{"compound": "clean (111) surface of rhodium", "system": "surface Rh atom (bonded to 9 Rh, and to C and Si of the adsorbate; 0.2 Å above the adsorbate-free surface's top heavy atom; one of 2 alike) beside reacted SiMe3(NHSiMe3) (split into C4H13NSi2 (on Rh) and 2 × CH3 (on Rh)), coverage 1.01 × 10¹⁴ cm⁻²", "method": "r²SCAN on r²SCAN+rVV10 geometries", "remark": "other products may be lower", "Q_Bader of Rh (ground state) [e]": -0.32, "q_Bader(Rh) with the core hole (hole charge included) [e]": -0.36}
{"compound": "gas-phase dissociative ionization e⁻ + OtBu → Me2CO⁺ + CH3 + 2 e⁻", "system": "parent molecule: tert-butoxyl radical", "method": "r²SCAN-D4//ωB97X-D3(BJ)", "remark": "not checked against measurements", "thermochemical threshold at 0 K [eV]": 9.37}